Q: What does r2SCAN0 give for rhombohedral Ba2LuBiO6 (R-3, rhombohedral)?
A: The net spin moment is 0.00 μ_B/atom.

Q: What does DFT (r2SCAN) give for orthorhombic Cu2CdSiSe4 (Pmn2_1, orthorhombic)?
A: The κ_lat along the a axis at 300 K from the phonon Boltzmann equation in r2SCAN is 3.11 W/m·K, the b-axis lattice thermal conductivity at 300 K from the Boltzmann transport equation with r2SCAN is 2.21 W/m·K, the lattice thermal conductivity along the c axis at 300 K (BTE, r2SCAN) is 3.25 W/m·K, the mean free path above which phonons carry half of the heat at 300 K (Boltzmann transport, r²SCAN) is 140.5 nm, the average lattice thermal conductivity κ_L at 300 K without isotope scattering (Boltzmann transport equation, r2SCAN) is 2.88 W/m·K and the four-phonon scattering fraction for heat-carrying modes at 300 K from the Boltzmann transport equation with r2SCAN is 14.3 %.

Task: estimate the DFT (r2SCAN) result for Zr3Ni4Si4 (Immm).
Answer: r2SCAN resistivity of a square wire of width 8 nm at 300 K, including any spin-orbit correction 66.5 μΩ cm, Drude momentum relaxation time of electrons at 300 K in r2SCAN, with any spin-orbit coupling correction included 51.4 fs, r2SCAN Ziman electron-phonon resistivity at 77 K, SOC-corrected where applicable 3.65 μΩ cm, unscreened plasma frequency (r2SCAN, spin-orbit corrected where applicable) 1.72 eV, temperature coefficient of resistivity (TCR) due to electron-phonon scattering at 300 K 0.390 % per K and maximum-to-minimum directional resistivity ratio from r2SCAN with any spin-orbit coupling correction 3.84

Q: What does DFT (PBEsol) give for a (100)-oriented half-Heusler NiZnSb surface (NM calculation)?
A: The surface formation energy is 1.32 J/m².

Q: What does Boltzmann equation in r2SCAN+rVV10 give for defect chalcopyrite cadmium aluminum selenide (I-4, tetragonal)?
A: The relative coherence contribution to the lattice thermal conductivity at 300 K (BTE, r2SCAN) is 1.10 %, the max/min LTC anisotropy at 300 K (DFT-r2SCAN + BTE) is 1.03, the minimum over directions of the lattice thermal conductivity κ_l at 300 K from r2SCAN Boltzmann transport is 4.80 W/m·K, the mean relative phonon linewidth at 300 K (BTE, r2SCAN) is 1.02 %, the orientation-averaged phonon thermal conductivity at 300 K from r²SCAN Boltzmann transport calculations is 4.84 W/m·K and the direction-averaged lattice thermal conductivity κ_L for 20 nm grains at 300 K from dispersion-corrected r2SCAN is 1.31 W/m·K.

Q: What does r2SCAN+rVV10 give for tetragonal MgSnBi2 (I-42d, tetragonal)?
A: The bulk modulus is 36 GPa.

Task: estimate the DFT (r2SCAN) result for tetragonal YFeSi (P4/nmm, tetragonal).
Answer: formation energy from the elements -0.55 eV/atom

Task: estimate the DFT (r2SCAN) result for hexagonal Ca3AgAl3Ge2 (P-62m, hexagonal).
Answer: shear modulus μ 52 GPa and elastic modulus 123 GPa

Task: estimate the DFT (r2SCAN) result for a (120)-oriented monoclinic LuTiTaO6 surface (P2_1/c, monoclinic).
Answer: surface formation energy 1.34 J/m²

Q: What does DFT (r2SCAN) give for rhombohedral CdBe3Se4 (R3m, rhombohedral)?
A: The maximum directional lattice thermal conductivity at 300 K from the Boltzmann transport equation with r2SCAN is 13.55 W/m·K.

Task: estimate the r2SCAN with independent particles and HSE06's gap result for orthorhombic barium dititanate (Pnma, orthorhombic) (gap: HSE06, wavelength: 589, thickness: 500).
Answer: polarization anisotropy of the absorption onset 0.22 eV, abs. coeff. (589 nm) 0.00 per μm, photovoltaic efficiency limit for an absorber thickness of 500 nm 0.0 %, high-frequency dielectric constant ε_∞ in the independent-particle approximation 4.17 and Abbe number V_d 29.9

Q: What does DFT (r2SCAN) give for rhombohedral In6IrO12 (R-3, rhombohedral)?
A: The bulk modulus is 170 GPa.

Task: estimate the r2SCAN+U result for trigonal Rb6Mn3Cl14 (P3, trigonal).
Answer: formation energy from the elements -1.84 eV/atom

Task: estimate the Boltzmann equation in r2SCAN+U result for orthorhombic chromium dioxide (Pnma, orthorhombic) (remark: without scattering by electrons or spins).
Answer: κ_L,max/κ_L,min at 300 K from the r²SCAN+U phonon BTE 2.96, r2SCAN+U BTE phonon thermal conductivity κ_ph in the direction of poorest heat conduction at 300 K 13.75 W/m·K and average lattice thermal conductivity at 300 K (r2SCAN+U) 24.04 W/m·K

Task: estimate the DFT (r2SCAN) result for wurtz-stannite Ag2HgGeS4.
Answer: V/N 23.1 Å³/atom

Task: estimate the hybrid DFT (HSE06) result for Cd2Ta2O7 (Fd-3m).
Answer: calculated minimum vertical gap between the valence and conduction bands 4.09 eV

Q: What does DFT (r2SCAN) give for DyCu3Mn4O12 (Im-3)?
A: The shear modulus μ is 115 GPa and the elastic modulus is 297 GPa.

Q: What does DFT (r2SCAN) give for trigonal LiMgNi2Ga2 (P-3m1, trigonal)?
A: The V/N is 12.8 Å³/atom.

Task: estimate the HSE06, on the structure from r2SCAN+U result for alpha-nickel molybdate.
Answer: high-frequency relative permittivity 4.36

Task: estimate the r2SCAN+rVV10 result for trigonal BaMg2Bi2 (P-3m1, trigonal).
Answer: formation energy from the elements -0.79 eV/atom

Task: estimate the DFT (r2SCAN) result for Sc2Ni2Cd3 (Cmmm).
Answer: shear modulus μ 30 GPa and elastic modulus 80 GPa

Task: estimate the r2SCAN, from the Fermi surface result for tetragonal Nb5Ga3 (I4/mcm, tetragonal).
Answer: average plasma frequency 2.71 eV

Task: estimate the DFT (r2SCAN) result for monoclinic RhPd3Bi8 (P2/m, monoclinic).
Answer: electrical resistivity due to phonon scattering at 300 K in the direction of highest conductivity, calculated with r²SCAN 20.86 μΩ cm

Q: What does Boltzmann equation in r2SCAN+rVV10 give for tetragonal MgZrN2 (I4_1/amd, tetragonal)?
A: The relative coherence contribution to the lattice thermal conductivity at 300 K (BTE, r2SCAN) is 3.25 %, the max/min LTC anisotropy at 300 K (DFT-r2SCAN + BTE) is 1.25, the smallest principal value of the lattice thermal conductivity tensor at 300 K from r²SCAN with van der Waals interactions is 11.6 W/m·K, the mean relative phonon linewidth at 300 K (BTE, r2SCAN) is 1.65 % and the orientation-averaged phonon thermal conductivity at 300 K from r²SCAN Boltzmann transport calculations is 13.54 W/m·K.

Q: What does Boltzmann equation in r2SCAN+U give for CdNi2F6 (P-31m)?
A: The relative coherence contribution to the lattice thermal conductivity at 300 K (r2SCAN+U) is 4.1 % and the mean fractional phonon linewidth ⟨Γ/ω⟩ at T = 300 K from r²SCAN+U is 2.0 %.

Q: What does DFT (r2SCAN) give for dolomite calcium magnesium carbonate (temperature: 300)?
A: The maximum directional lattice thermal conductivity at 300 K from the Boltzmann transport equation with r2SCAN is 7.58 W/m·K, the average lattice thermal conductivity κ_L at 300 K without isotope scattering (Boltzmann transport equation, r2SCAN) is 7.19 W/m·K, the four-phonon scattering fraction for heat-carrying modes at 300 K from the Boltzmann transport equation with r2SCAN is 14.0 %, the mean free path above which phonons carry half of the heat at 300 K (Boltzmann transport, r²SCAN) is 17.6 nm, the κ_lat along the a axis at 300 K from the phonon Boltzmann equation in r2SCAN is 7.58 W/m·K and the b-axis lattice thermal conductivity at 300 K from the Boltzmann transport equation with r2SCAN is 7.58 W/m·K.
Experiment gives it a thermal conductivity of 4.7 W/(m K) (dolomite, single crystal, in the basal plane, 298 K).

Task: estimate the hybrid DFT (HSE06) result for orthorhombic LiZn2F5 (Cmcm, orthorhombic).
Answer: calculated minimum vertical gap between the valence and conduction bands 6.92 eV

Q: What does DFT (PBEsol) give for a (01-15)-oriented rhombohedral Y2Ni3Ir surface (R-3m, rhombohedral) (NM calculation)?
A: The work function is 3.71 eV.

Task: estimate the Boltzmann equation in r2SCAN result for orthorhombic Zn2InPN4 (Pmn2_1, orthorhombic).
Answer: relative coherence contribution to the lattice thermal conductivity at 300 K (BTE, r2SCAN) 0.53 %, max/min LTC anisotropy at 300 K (DFT-r2SCAN + BTE) 1.33, minimum over directions of the lattice thermal conductivity κ_l at 300 K from r2SCAN Boltzmann transport 23.59 W/m·K, mean relative phonon linewidth at 300 K (BTE, r2SCAN) 0.91 % and r²SCAN-calculated mean κ_ph at 300 K 28.8 W/m·K

Q: What does PBEsol, with HSE06's band energies give for GeS2 (P42/nmc)?
A: The product of the hole mobility and the 3/2 power of the relative DOS effective mass is 180 cm²/(V s) and the μ_h ⊥ c (tetragonal, trigonal or hexagonal) is 16 cm²/(V s).

Q: What does DFT (r2SCAN) give for the (110) surface of Gd3Si2O8Br (Ima2)?
A: The surface formation energy is 0.97 J/m².

Q: What does DFT (r2SCAN) give for Ba3ZnON2 (P4/mmm)?
A: The V/N is 22.4 Å³/atom.